Calculations on GaN [R3m] ((0001) biaxial strain, ε = -0.8%) with HSE yield a theoretical band gap of 3.14 eV. As measured, unstrained GaN (wurtzite, P63mc) has a band gap of 3.4 eV (at Γ).
Calculations on Hf2AuCu [P4/mmm] with HSE yield a theoretical band gap of 0.00 eV.
With rSCAN, we obtain for LaNiSiN [P4/nmm] a theoretical band gap of 0.00 eV.
With HSE, we obtain for ZrPt2Cu [I4/mmm] (constrained to the TiPt2Cu lattice) a theoretical band gap of 0.00 eV.